DFT results

PET-OMat-S (machine-learned potential) run on MgZnSi2P4 [I-4, No. 82] finished: C44 = 58.05 GPa, Voigt-Reuss-Hill Poisson ratio ν_VRH = 0.263, longitudinal acoustic velocity (polycrystalline average) = 6.972 km s⁻¹, speed of sound (shear waves, polycrystal) = 3.954 km s⁻¹, Debye temperature (elastic) = 480.0 K
PBEsol run on CsRbSe [P4/nmm, No. 129] finished: C44 = 5.34 GPa, Voigt-Reuss-Hill Poisson ratio ν_VRH = 0.314, longitudinal acoustic velocity (polycrystalline average) = 2.496 km s⁻¹, speed of sound (shear waves, polycrystal) = 1.298 km s⁻¹, Debye temperature (elastic) = 122.0 K
r2SCAN run on RuCo2GeSi2 [P4mm, No. 99] (remark: doubtful) finished: C44 = 71.77 GPa, Voigt-Reuss-Hill Poisson ratio ν_VRH = 0.348, longitudinal acoustic velocity (polycrystalline average) = 6.276 km s⁻¹, speed of sound (shear waves, polycrystal) = 3.030 km s⁻¹, Debye temperature (elastic) = 446.6 K
PET-OMAD-S (machine-learned potential) run on Ta4VGe3 [I4/mcm, No. 140] finished: C44 = 78.78 GPa, Voigt-Reuss-Hill Poisson ratio ν_VRH = 0.282, longitudinal acoustic velocity (polycrystalline average) = 5.000 km s⁻¹, speed of sound (shear waves, polycrystal) = 2.757 km s⁻¹, Debye temperature (elastic) = 365.9 K
MEAM (force field) run on Mn2Fe2Co [R3m, No. 160] finished: C44 = 37.78 GPa, Voigt-Reuss-Hill Poisson ratio ν_VRH = 0.368, longitudinal acoustic velocity (polycrystalline average) = 5.394 km s⁻¹, speed of sound (shear waves, polycrystal) = 2.466 km s⁻¹, Debye temperature (elastic) = 362.9 K
PET-OMat-S (machine-learned potential) run on HfTiNbSn [P4mm] finished: C44 = 65.95 GPa, Voigt-Reuss-Hill Poisson ratio ν_VRH = 0.324, longitudinal acoustic velocity (polycrystalline average) = 4.430 km s⁻¹, speed of sound (shear waves, polycrystal) = 2.262 km s⁻¹, Debye temperature (elastic) = 279.2 K
PBEsol run on LiNbO3-type ZnSnO3 finished: C44 = 71.02 GPa, Voigt-Reuss-Hill Poisson ratio ν_VRH = 0.317, longitudinal acoustic velocity (polycrystalline average) = 6.457 km s⁻¹, speed of sound (shear waves, polycrystal) = 3.345 km s⁻¹, Debye temperature (elastic) = 497.2 K
Stillinger-Weber (force field) run on Cd3Hg2S4Se [I-4m2] finished: C44 = 35.79 GPa, Voigt-Reuss-Hill Poisson ratio ν_VRH = 0.275, longitudinal acoustic velocity (polycrystalline average) = 4.093 km s⁻¹, speed of sound (shear waves, polycrystal) = 2.280 km s⁻¹, Debye temperature (elastic) = 256.7 K
EAM (force field) run on Co2Cu2Al [I4/mmm, No. 139] finished: C44 = 85.30 GPa, Voigt-Reuss-Hill Poisson ratio ν_VRH = 0.356, longitudinal acoustic velocity (polycrystalline average) = 4.300 km s⁻¹, speed of sound (shear waves, polycrystal) = 2.035 km s⁻¹, Debye temperature (elastic) = 294.5 K
PBEsol run on CaRhSb2 [P4/nmm] finished: C44 = 32.12 GPa, Voigt-Reuss-Hill Poisson ratio ν_VRH = 0.254, longitudinal acoustic velocity (polycrystalline average) = 3.841 km s⁻¹, speed of sound (shear waves, polycrystal) = 2.205 km s⁻¹, Debye temperature (elastic) = 256.2 K
PET-OMat-S (machine-learned potential) run on Ir4Ni4Pd [I4/mmm, No. 139] finished: C44 = 136.8 GPa, frequency of the highest optical mode at Γ in the computed cell = 230.0 cm⁻¹, energy relative to the composition-weighted average of Ir4Ni5 and Ir4Pd5 in their I4/mmm forms = 38.49 meV/atom, Voigt-Reuss-Hill Poisson ratio ν_VRH = 0.302, longitudinal acoustic velocity (polycrystalline average) = 4.997 km s⁻¹, speed of sound (shear waves, polycrystal) = 2.661 km s⁻¹
PBEsol run on TaRuO4 [I41md, No. 109] (remark: doubtful) finished: C44 = 105.5 GPa, Voigt-Reuss-Hill Poisson ratio ν_VRH = 0.325, longitudinal acoustic velocity (polycrystalline average) = 6.795 km s⁻¹, speed of sound (shear waves, polycrystal) = 3.460 km s⁻¹, Debye temperature (elastic) = 518.5 K
EAM (force field) run on Ta4Mo5 [I4/mmm, No. 139] finished: C44 = 102.8 GPa, Voigt-Reuss-Hill Poisson ratio ν_VRH = 0.322, longitudinal acoustic velocity (polycrystalline average) = 5.157 km s⁻¹, speed of sound (shear waves, polycrystal) = 2.640 km s⁻¹, Debye temperature (elastic) = 345.7 K
PBEsol run on ordered Ba0.5Ca0.5As [P-6m2, No. 187] finished: C44 = 28.77 GPa, Voigt-Reuss-Hill Poisson ratio ν_VRH = 0.263, longitudinal acoustic velocity (polycrystalline average) = 4.106 km s⁻¹, speed of sound (shear waves, polycrystal) = 2.330 km s⁻¹, Debye temperature (elastic) = 247.2 K
MACE-MPA-0 (machine-learned potential) run on Sc2Pd2Sn [R-3m, No. 166] finished: C44 = 27.94 GPa, Voigt-Reuss-Hill Poisson ratio ν_VRH = 0.389, longitudinal acoustic velocity (polycrystalline average) = 3.978 km s⁻¹, speed of sound (shear waves, polycrystal) = 1.694 km s⁻¹, Debye temperature (elastic) = 215.1 K
PET-OMAD-S (machine-learned potential) run on Ag2CuInSe4 [I-42m, No. 121] finished: C44 = 9.73 GPa, Voigt-Reuss-Hill Poisson ratio ν_VRH = 0.376
SevenNet-l3i5 (machine-learned potential) run on NbAl2W12 [I4/m, No. 87] finished: C44 = 89.57 GPa, frequency of the highest optical mode at Γ in the computed cell = 318.0 cm⁻¹, energy relative to the composition-weighted average of AlW4 and NbW4 in their I4/m forms = -6.954 meV/atom, Voigt-Reuss-Hill Poisson ratio ν_VRH = 0.371, longitudinal acoustic velocity (polycrystalline average) = 4.847 km s⁻¹, speed of sound (shear waves, polycrystal) = 2.198 km s⁻¹
PET-OMat-S+D3(BJ) (machine-learned potential) run on Cs2CuAuI6 [I4/mmm] finished: C44 = 2.99 GPa, Voigt-Reuss-Hill Poisson ratio ν_VRH = 0.298, longitudinal acoustic velocity (polycrystalline average) = 1.959 km s⁻¹, speed of sound (shear waves, polycrystal) = 1.051 km s⁻¹, Debye temperature (elastic) = 102.9 K
SOGGA11 run on Cs5AuAs2 [R-3m, No. 166] finished: C44 = 2.42 GPa, Voigt-Reuss-Hill Poisson ratio ν_VRH = 0.409, longitudinal acoustic velocity (polycrystalline average) = 1.545 km s⁻¹, speed of sound (shear waves, polycrystal) = 0.607 km s⁻¹, Debye temperature (elastic) = 55.11 K
PET-OMat-S (machine-learned potential) run on La5Ag4Sn [P4/mmm] finished: C44 = 19.58 GPa, Voigt-Reuss-Hill Poisson ratio ν_VRH = 0.334, longitudinal acoustic velocity (polycrystalline average) = 3.173 km s⁻¹, speed of sound (shear waves, polycrystal) = 1.582 km s⁻¹, Debye temperature (elastic) = 172.7 K
EAM (force field) run on Ag8Al [I4/mmm, No. 139] finished: C44 = 44.50 GPa, Voigt-Reuss-Hill Poisson ratio ν_VRH = 0.364, longitudinal acoustic velocity (polycrystalline average) = 3.802 km s⁻¹, speed of sound (shear waves, polycrystal) = 1.756 km s⁻¹, Debye temperature (elastic) = 229.1 K
MACE-MPA-0 (machine-learned potential) run on In2Al5P3Sb4 [R3m] finished: C44 = 21.08 GPa, Voigt-Reuss-Hill Poisson ratio ν_VRH = 0.324, empirical Vickers hardness estimate = 3.660 GPa
PET-OMat-S (machine-learned potential) run on Cs3KHf4Te8 [R3m, No. 160] finished: C44 = 19.10 GPa, frequency of the highest optical mode at Γ in the computed cell = 165.9 cm⁻¹, energy relative to the composition-weighted average of KHfTe2 and CsHfTe2 in their R3m forms = 5.870 meV/atom, Voigt-Reuss-Hill Poisson ratio ν_VRH = 0.267, longitudinal acoustic velocity (polycrystalline average) = 2.854 km s⁻¹, speed of sound (shear waves, polycrystal) = 1.608 km s⁻¹
PET-OMat-S (machine-learned potential) run on FeRhNi2 [I4/mmm, No. 139] finished: C44 = 118.4 GPa, Voigt-Reuss-Hill Poisson ratio ν_VRH = 0.283, longitudinal acoustic velocity (polycrystalline average) = 5.332 km s⁻¹, speed of sound (shear waves, polycrystal) = 2.931 km s⁻¹, Debye temperature (elastic) = 423.9 K
PET-OMAD-S (machine-learned potential) run on ordered Ta0.5Nb0.5C [I41/amd, No. 141] finished: C44 = 100.4 GPa, Voigt-Reuss-Hill Poisson ratio ν_VRH = 0.289, longitudinal acoustic velocity (polycrystalline average) = 6.523 km s⁻¹, speed of sound (shear waves, polycrystal) = 3.554 km s⁻¹, Debye temperature (elastic) = 531.0 K
PBEsol run on Ta2VFe [Fm-3m, No. 225] finished: C44 = 60.29 GPa, Voigt-Reuss-Hill Poisson ratio ν_VRH = 0.345, longitudinal acoustic velocity (polycrystalline average) = 4.976 km s⁻¹, speed of sound (shear waves, polycrystal) = 2.419 km s⁻¹, Debye temperature (elastic) = 333.1 K